Relaxed structures from a DFT study of the aqueous equilibrium [Te(HPO4)(OH)5]⁻ + H3PO4 ⇌ [TeO(H2PO4)2(OH)3]⁻ + H2O; ligand, in any protonation state: phosphate

They can include metastable forms and fragments. Learned potentials proposed many of the starting structures.

A dissolved species (7 H, 12 O, 2 P and 1 Te atoms, charge -1, singlet), relaxed in B3LYP-D4 in a continuum of water:
22
pbc="F F F"
Te 0.076 1.086 -0.875
O -1.44 -0.086 -0.103
P -1.451 -1.618 0.225
O -2.908 -2.143 -0.071
O -1.121 -1.914 1.644
O -0.516 -2.318 -0.826
O 0.712 1.321 1.054
P 1.61 0.461 2.024
O 2.461 1.291 2.901
O 2.435 -0.521 1.108
O 0.634 -0.41 2.905
O 1.191 -0.41 -1.138
O -0.792 0.977 -2.634
O -1.115 2.572 -0.478
O 1.329 2.482 -1.424
H -3.226 -2.015 -0.983
H 0.265 -1.706 -1.061
H 2.039 -0.591 0.17
H -0.028 -0.99 2.412
H -0.403 0.231 -3.128
H -1.939 2.23 -0.084
H 2.187 2.071 -1.638

A dissolved species (7 H, 12 O, 2 P and 1 Te atoms, charge -1, singlet), relaxed in B3LYP-D4 in a continuum of water:
22
pbc="F F F"
Te 1.268 -0.473 -0.625
O -0.423 -0.816 -1.583
P -2.007 -0.511 -1.448
O -2.481 -0.959 -0.085
O -2.648 -1.109 -2.647
O -2.119 1.082 -1.56
O 0.358 -0.106 1.158
P -0.619 1.029 1.647
O -0.733 2.112 0.628
O -0.048 1.611 2.99
O -1.952 0.312 2.003
O 1.242 1.409 -1.119
O 2.98 -0.302 0.322
O 1.154 -2.379 -0.186
O 2.242 -0.753 -2.281
H -1.711 1.574 -0.807
H -0.004 1.001 3.748
H -2.267 -0.253 1.174
H 0.562 1.876 -0.566
H 2.819 -0.026 1.244
H 1.919 -2.622 0.369
H 2.466 -1.698 -2.377

A dissolved species (7 H, 12 O, 2 P and 1 Te atoms, charge -1, singlet), relaxed in B3LYP-D4 in a continuum of water:
22
pbc="F F F"
Te 1.344 -0.398 0.266
O 0.18 -0.4 -1.37
P -0.961 0.472 -2.035
O -1.126 1.735 -1.073
O -0.672 0.809 -3.44
O -2.283 -0.333 -1.859
O -0.112 -0.507 1.585
P -1.728 -0.563 1.633
O -2.089 -1.018 3
O -2.237 -1.341 0.446
O -2.169 0.974 1.496
O 1.212 1.58 0.25
O 2.889 -0.297 -0.932
O 2.454 -0.474 1.864
O 1.403 -2.336 0.105
H -2.345 -0.769 -0.915
H -1.98 1.364 0.616
H 1.113 1.913 1.163
H -0.273 1.994 -0.638
H 3.116 0.637 -1.101
H 3.393 -0.422 1.604
H 0.871 -2.619 -0.663

A dissolved species (7 H, 12 O, 2 P and 1 Te atoms, charge -1, singlet), relaxed in B3LYP-D4 in a continuum of water:
22
pbc="F F F"
Te 1.203 -0.45 -0.599
O -0.68 -0.913 -0.924
P -2.094 -0.197 -1.26
O -2.95 -0.433 -0.039
O -2.573 -0.651 -2.588
O -1.717 1.365 -1.351
O 0.761 0.355 1.199
P -0.533 0.954 1.868
O -1.085 2.123 1.139
O -0.05 1.379 3.306
O -1.559 -0.204 2.076
O 1.075 1.296 -1.45
O 3.061 0.059 -0.282
O 1.36 -2.087 0.465
O 1.577 -1.385 -2.278
H -1.594 1.783 -0.45
H 0.326 0.671 3.861
H -2.185 -0.349 1.258
H 0.13 1.503 -1.635
H 3.494 -0.613 0.277
H 1.499 -2.845 -0.134
H 2.535 -1.36 -2.459

A dissolved species with 12 outer waters (31 H, 24 O, 2 P and 1 Te atoms, charge -1, singlet), relaxed in B3LYP-D4 in a continuum of water:
58
pbc="F F F"
Te -0.672 0.793 -0.813
O -1.789 -0.615 0.193
P -1.419 -1.972 0.875
O -2.662 -2.903 0.753
O -1.059 -1.805 2.318
O -0.273 -2.618 0.008
O -0.13 1.537 1.042
P 0.92 1.121 2.122
O 1.6 2.289 2.746
O 1.939 0.156 1.409
O 0.173 0.301 3.233
O 0.818 -0.39 -0.766
O -1.367 0.091 -2.498
O -2.239 1.895 -0.59
O 0.178 2.317 -1.643
H -2.992 -3.14 -0.213
H 0.299 -1.882 -0.389
H 1.581 -0.146 0.481
H -0.321 -0.517 2.894
H -0.62 -0.108 -3.145
H -3.096 1.352 -0.527
H 1.174 2.353 -1.478
O -4.55 0.65 -0.556
H -4.439 0.05 -1.327
H -4.674 0.042 0.211
O 2.744 -0.013 -2.564
H 2.062 -0.215 -1.867
H 3.396 -0.729 -2.513
O -3.815 -1.031 -2.648
H -2.91 -0.629 -2.678
H -4.179 -0.944 -3.542
O -4.929 -1.186 1.507
H -4.721 -0.824 2.382
H -4.239 -1.859 1.351
O 1.517 2.664 5.49
H 1.535 2.519 4.516
H 1.154 1.84 5.848
O -3.53 -3.458 -1.541
H -3.643 -2.594 -2.024
H -2.882 -3.964 -2.056
O 2.789 2.511 -1.41
H 3.05 1.619 -1.725
H 3.147 2.637 -0.494
O 0.569 -0.324 -4.272
H 1.427 -0.257 -3.789
H 0.557 -1.218 -4.644
O 3.671 3.116 1.099
H 4.462 2.632 1.38
H 2.969 2.849 1.738
O 0.889 -3.433 3.53
H 1.709 -2.96 3.267
H 0.173 -2.914 3.108
O 3.17 -1.986 2.755
H 2.774 -1.229 2.273
H 3.689 -2.459 2.087
O 3.409 4.534 -3.188
H 3.233 3.808 -2.545
H 4.371 4.648 -3.172
